Calculated properties

atomic I adsorbed on Si-terminated CoSi2(111) precovered with 3.4 (EtCp) per nm², 1.49 nm² cell; RPBE//rev-vdW-DF2 (remark: the same calculation in rev-vdW-DF2 missed its lab check on clean surfaces; the layer has a lower arrangement that the search missed); adsorption energy E_ads (negative = bound): -1.98 eV
Si2N2O (space group #36), F-P pair (FO–PSi), charge -1, spin 1/2, about C1 symmetry, nucleus: P with 3 N at 1.74 to 2.13 Å and 1 Si at 2.49 Å, part of the defect and with the most spin; DD-PBE0 on HSE06 geometries (remark: this charge is never the stable one; the isotropic part lacks core polarization); ³¹P Fermi contact hyperfine constant: 258 MHz; anisotropic part of the ³¹P hyperfine tensor, (A∥ − a_iso)/2: 186 MHz
the reaction RuCl2(CO)3* → RuCl(CO)3* + Cl* on Ru(0001) precovered with 7.9 O per nm², 1.02 nm² cell; optB88-vdW//rev-vdW-DF2 (remark: the same calculation in rev-vdW-DF2 missed its lab check on clean surfaces' barriers; the barrier may be too high, as the path starts above the reactants' lowest state); forward activation barrier from the adsorbed reactant: 0.66 eV; E_TS relative to the gas-phase reactant: -2.09 eV; transition-state destabilisation relative to the clean surface, both energies referenced to the gas (positive = less stable): 2.62 eV
monoclinic Ga2O3, Li-N pair (LiGa–NO), charge +1, spin 1, on the Ga site with 4 O at a mean 1.84 Å and the O site with 3 Ga at a mean 1.91 Å, about C1 symmetry, nucleus: Ga with 5 O at 1.92 to 2.04 Å and 1 N at 2.20 Å, 2.2 Å from the atom with the most spin; PBEsol on HSE06 geometries (remark: the sign means little, as η is near 1); ⁶⁹Ga nuclear quadrupole coupling eQV_zz/h: 14.9 MHz
SiHOC(CF3)(CHC(CF3)(O))* → SiOC(CF3)(CHC(CF3)(O))* + H* on Rh(100); optB88-vdW//rev-vdW-DF2 (remark: not checked against measurements); surface reaction energy ΔE, each adsorbate in its own cell: -0.32 eV
Ge(100)-(2×1), with one Cl on each dimer atom, after adsorbing 3.1 O per nm², 1.28 nm² cell; r2SCAN+rVV10 (remark: a rebuilt layer, which a real surface needn't reach); broken backbonds per supercell: 4
the aqueous conversion of [Cu(C6H15NO3)(H2O)]²⁺ (trigonal bipyramidal, doublet, ligand bound by 3 alcohol OH and 1 amine N, protonated at coordinated alcohol O ×3) to [Cu(C6H15NO3)(H2O)3]²⁺ (octahedral, doublet, ligand bound by 2 alcohol OH and 1 amine N, protonated at alcohol O and coordinated alcohol O ×2), balanced by liquid water; ligand, in any protonation state: triethanolamine; ωB97M-V/SMD//B3LYP-D4 with 12 explicit outer waters and a learned potential's vibrations (remark: not checked against measurements; unsure by about 10 kJ/mol); ΔG°(25 °C): 8.0 kJ/mol
hydroxylated bixbyite Y2O3(111), with 3.1 bridging OH per nm², etch step HBr(g) → Br (on 1 Y) + H (on 1 O) (HBr splitting its H-Br bond, starting over Y and O), lateral cell area of 1.94 nm²; r2SCAN+rVV10 (remark: not checked against measurements); reaction energy from the separated reactants to the product: -2.43 eV
F⁻-induced cleavage of the Ge–O bond in a Ge(OH)3-OSiH3 cluster representing the oxide of SiGe in water, no added explicit water, 1 mol L⁻¹ etchant, associative reaction path; ωB97M-V/SMD//B3LYP-D4 (remark: this method missed its lab check; the change with temperature is unreliable; with so few waters the barrier may be far off); effective activation Gibbs energy at 80 °C (maximum rise above the lowest preceding minimum, reactants included): 72.8 kJ/mol; log₁₀(k_TST/s⁻¹) per bond (80 °C, [etchant] = 1 M): 2.1
gaseous CH2BrI, name: bromoiodomethane; binary-encounter-Bethe (BEB) theory on G0W0 levels//ωB97X-D3(BJ) (remark: not checked against measurements); electron collisional ionisation rate coefficient in a Maxwellian plasma with kT_e = 2 eV: 5.4e-16 m³/s; electron collisional ionisation rate coefficient in a Maxwellian plasma with kT_e = 3 eV: 4e-15 m³/s; electron collisional ionisation rate coefficient in a Maxwellian plasma with kT_e = 5 eV: 2.3e-14 m³/s; electron collisional ionisation rate coefficient in a Maxwellian plasma with kT_e = 10 eV: 1.1e-13 m³/s
monoclinic HfO2, Ca-N pair (CaHf–NO), charge -2, spin 1/2, on the O site with 4 Hf at a mean 2.20 Å, about C1 symmetry, nucleus: O with 3 Hf at 2.11 to 2.16 Å and 1 Ca at 2.28 Å, 2.76 Å from the atom with the most spin; DD-PBE0 on HSE06 geometries; ¹⁷O isotropic hyperfine coupling constant: -9.03 MHz; anisotropic part b of the ¹⁷O hyperfine interaction (A∥ = a_iso + 2b): -3.86 MHz; quadrupolar coupling constant χ of oxygen-17: 1.62 MHz; spin-up minus spin-down electron count in the atom's Voronoi cell: 0.021 electrons
Ge atom dissolved interstitially in amorphous TaB2, largest interstitial voids as initial sites, relaxed, arithmetic mean over sites; PBEsol on r2SCAN geometries (remark: the same calculation in r2SCAN missed its lab check; a learned potential made the glass; other atoms move most in some hops; single hops understate the barrier to diffusion); single-hop diffusion barrier, easiest hop: 2.38 eV; solution energy at the saddle point of the lowest-barrier hop, relative to bulk Ge: 3.87 eV
amorphous In-Ga-Zn oxide (In:Ga:Zn = 2:1:1), In atom (neighbours O at 2.08, 2.10, 2.12 and 2.14 Å; nearest metal Ga at 2.99 Å; 1.84 Å from the defect) at an O vacancy with one H 3.4 Å away (charge 0; as H on metal; the missing O was bonded to 3 In and 1 Zn; the metals nearest to the vacant site are Ga at 1.7 Å, In at 1.8 Å, In at 2.3 Å, Zn at 2.9 Å and In at 3.6 Å); HSE06 on r2SCAN geometries (remark: not checked against measurements; a learned potential made the glass; this method's Ga and In couplings were 30 to 70% too small in two measured radicals; the isotropic part lacks core polarization; this form is never the stable one in HSE06); A_iso(¹¹⁵In): 578 MHz; ¹¹⁵In hyperfine interaction along the principal axis of weakest coupling: 549 MHz; principal hyperfine parameter A_ii of ¹¹⁵In (second largest in magnitude): 553 MHz; largest-magnitude principal value of the ¹¹⁵In hyperfine tensor: 634 MHz
two-layer heterojunction with WS2 above and polar α-In2Se3 below, √7×√7 on 2×2 cells, rotated by 19°, the polar layer strained to fit, the polar layer's dipole away from WS2, which lies on its sixfold side; optB86b-vdW (remark: not checked against measurements); vacuum-to-vacuum electrostatic potential step (top minus bottom): -0.914 V
MoI4 adsorbate on tetragonal MoSi2(112) (Si termination) precovered with N(CH3)2 at 4.0 nm⁻², simulation cell of 1.24 nm² in the surface plane; r2SCAN+rVV10//rev-vdW-DF2 (remark: the same calculation in rev-vdW-DF2 missed its lab check on clean surfaces; it may split as it lands; an adsorbed state may be short-lived; it binds differently on the clean surface); coverage-induced change in adsorption energy from the clean surface (positive if weaker): 2.73 eV
a single W adatom on Cu(100) with Ga in a quarter of its top layer; r2SCAN+rVV10 (remark: the adatom is metastable, as it's lower once it enters or rearranges the surface; functionals disagree on its spin; the added element's arrangement is assumed); energy change for site exchange with a surface atom: -1.578 eV
cleavage of hydrogen from surface-bound CH2C, with CHC and H both staying adsorbed, on Ni2Al3(10-11) terminated by aluminum; harmonic transition-state theory on rev-vdW-DF2 (remark: this method missed its lab check on barriers); log₁₀ of the forward rate constant k_f (s⁻¹) at 200 °C: -2.3; log₁₀ of the forward rate constant k_f (s⁻¹) at 300 °C: 0.4; log₁₀ of the forward rate constant k_f (s⁻¹) at 400 °C: 2.4; log10(k_rev/s⁻¹) at 300 °C, per site at unit coverages: 4.2
the gas-phase abstraction IrH(CO)4 + O → Ir(CO)4 + OH; CCSD(T)//ωB97X-D3(BJ) (remark: the same calculation in ωB97M-V missed its lab check on transition metals' reaction enthalpies; strong spin-orbit coupling is left out); molar reaction enthalpy Δ_rH at T = 298 K: -113.2 kJ/mol
amorphous In-Ga-Zn-O (In:Ga:Zn = 5:1:3), In atom (bonded to 6 O; 3.97 Å from the defect) at an O vacancy holding two H (charge +2; as one H on metal and a hydroxyl; the missing O was bonded to 2 In and 2 Zn; nearest metals In at 1.9 Å, Zn at 2.1 Å, Zn at 2.2 Å, In at 2.6 Å and Zn at 3.7 Å); r2SCAN (remark: such values missed their lab check, which had only other elements; a learned potential made the glass); nuclear quadrupole interaction constant C_Q(¹¹⁵In): 178 MHz; EFG tensor asymmetry: 0.41
amorphous In-Ga-Zn-O (In:Ga:Zn = 3:1:1), O atom (bonded to 2 In and 2 Zn; 3.26 Å from the defect) at an O vacancy holding one H (charge +1; as H on metal; the missing O was bonded to 2 In, 1 Ga and 1 Zn; nearest metals Ga at 1.8 Å, Zn at 2.3 Å, In at 2.6 Å, In at 2.9 Å and In at 3.1 Å); LAK on r2SCAN geometries (remark: such values missed their lab check; a learned potential made the glass); ¹⁷O quadrupolar coupling constant C_Q: 2.11 MHz
AlN, Y-N pair (Y_{Al}–N_{i}), charge 0, spin 1/2, about Cs symmetry, nucleus: Al with 4 N at 1.79 to 1.88 Å, 1.79 Å from the atom with the most spin, mean of 2 alike; HSE06 (remark: the isotropic part lacks core polarization); principal ²⁷Al hyperfine coupling of smallest magnitude: 21.9 MHz; ²⁷Al principal hyperfine constant A_ii (middle in magnitude): 22.8 MHz; principal ²⁷Al hyperfine coupling of largest magnitude: 42.1 MHz
gaseous YCl2Br, name: bromodichloroyttrium; G0W0@ωB97X-D3(BJ)//ωB97X-D3(BJ) (remark: not checked against measurements); vertical ionization energy from occupied level 1 (counted from the HOMO, degenerate levels as one): 11.1 eV; vertical ionization energy from occupied level 2 (counted from the HOMO, degenerate levels as one): 11.6 eV; vertical ionization energy from occupied level 3 (counted from the HOMO, degenerate levels as one): 11.9 eV; vertical ionization energy from occupied level 4 (counted from the HOMO, degenerate levels as one): 12.2 eV; vertical ionization energy from occupied level 5 (counted from the HOMO, degenerate levels as one): 12.6 eV; vertical ionization energy from occupied level 6 (counted from the HOMO, degenerate levels as one): 13.0 eV
Ir (space group #225), brittle cleavage parallel to the (110) crystallographic plane, split where the atomic layer spacing is 1.36 Å; r2SCAN+rVV10 on r2SCAN geometries (remark: not checked against measurements; r2SCAN probably overstates the clean faces' magnetism); relaxed work of separation W_sep in the 1×1 surface cell (both surfaces combined): 7.24 J/m²; ideal work of separation W_sep to create two unrelaxed surfaces: 7.69 J/m²; critical stress σ_c for rigid cleavage, estimated at the r²SCAN peak-stress opening: 43.4 GPa
BN (space group #216), Cr-for-B substitution (CrB), M_tot = 2 μ_B at q = +1, M_tot = 3 μ_B at q = 0; r2SCAN (remark: from an extrapolated curve; such barriers missed their lab check, and real ones can be far lower); classical barrier for electron capture at charge state +1 (configuration-coordinate diagram): 1.70 eV
InP, Mg-vacancy pair (MgIn–VP), energetically preferred configuration in each charge state; HSE06; P_min (q = 0), lowest principal value of the elastic dipole tensor P_ij (P > 0 for expansion): -9.9 eV; intermediate eigenvalue of the elastic dipole tensor in charge state 0 (positive for lattice expansion): -3.6 eV; highest principal component of the elastic dipole tensor, P_max (charge state 0, positive for expansion of the host): -2.3 eV
Al/Ru-terminated RuAl(110) with one Ru atom 2.1 Å below the surface replaced by Mo; r2SCAN+rVV10 on rescaled rev-vdW-DF2 geometries (remark: the same calculation in rev-vdW-DF2 missed its lab check on pure metals; the slab may have a lower magnetic state); substitutional energy of Mo at the Ru site (μ_Mo and μ_Ru from the pure solids): 0.23 eV; seg. energy (ref. like site at depth 4.2 Å, negative favors this site): -0.90 eV
amorphous In-Ga-Zn-O (In:Ga:Zn = 5:1:6), O atom (bonded to 1 In, 1 Ga and 1 Zn; to 2 In, 1 Ga and 1 Zn without the defect; 3.69 Å from the defect) at interstitial H (charge -1; as a hydroxyl; nearest metals Zn at 2.6 Å, In at 2.7 Å, Ga at 2.8 Å, In at 2.9 Å and In at 2.9 Å); LAK on r2SCAN geometries (remark: such values missed their lab check; a learned potential made the glass; it may ionize in a larger cell; metals trap two of the electrons, and in HSE06 such forms are almost never as stable as charge +1); ¹⁷O quadrupolar coupling constant C_Q: 3.31 MHz
Mo(110) (clean surface), Cl atom (in Cl2W; bonded to W) of reacted WCl6 (split into Cl2W (on Mo) and 4 × Cl (on Mo)), adsorption density 0.89 nm⁻²; r2SCAN+rVV10 (remark: other products may be lower); Cl–W bond length: 2.28 Å; height above the topmost non-hydrogen atom of the adsorbate-free surface: 3.8 Å
amorphous In-Ga-Zn oxide (In:Ga:Zn = 2:1:2), O atom (bonded to 2 In and 2 Zn; 2.81 Å from the defect) at interstitial H (charge +1; as a hydroxyl; nearest metals Zn at 2.4 Å, Zn at 2.5 Å, Zn at 2.5 Å, In at 2.6 Å and In at 3.0 Å); HSE06 on r2SCAN geometries (remark: such values missed their lab check; a learned potential made the glass; includes a lasting rearrangement of the glass); ¹⁷O quadrupolar coupling constant C_Q: 3.08 MHz
AlP (space group F-43m), interstitial Zn at the P core of the 30° Shockley partial, Burgers vector 1/6⟨112⟩, line along ⟨110⟩, glide plane (111), core structure: glide set, with its core atoms paired along the line, one defect per 15.5 Å of line; r2SCAN (remark: this method missed its lab check in Si); E_b to the dislocation (E_b > 0 attractive), E_F − E_VBM = 1.04 eV: 2.31 eV; E_b to the dislocation (E_b > 0 attractive), E_F − E_VBM = 1.38 eV: 2.99 eV
monoclinic ZrO2, Rh-for-Zr substitution (RhZr), charge -2, spin 1/2, about C1 symmetry, nucleus: O with 3 Zr at 2.04 to 2.20 Å, 4.63 Å from the atom with the most spin; HSE06 (remark: this charge is never the stable one); ¹⁷O isotropic hyperfine coupling constant: -1.48 MHz; anisotropic part b of the ¹⁷O hyperfine interaction (A∥ = a_iso + 2b): -0.67 MHz; spin-up minus spin-down electron count in the atom's Voronoi cell: 0.004 electrons; N_p↑ − N_p↓ in the atom's PAW sphere: 0.003 electrons
SiH3Cl* dissociating to SiH2Cl* + H* on Co/Si-terminated CoSi(100) at 3.2 Me-amd/nm², 1.56 nm² cell, Me-amd: N,N'-dimethylacetamidinate; r2SCAN+rVV10//rev-vdW-DF2 (remark: the same calculation in rev-vdW-DF2 missed its lab check on clean surfaces' barriers; the surface itself rearranges; the layer rearranges into a higher form than its reference, and a lower one may exist; it may split as it lands; the layer has a lower arrangement that the search missed; the slab's lower magnetic state isn't used); forward activation barrier from the adsorbed reactant: 0.20 eV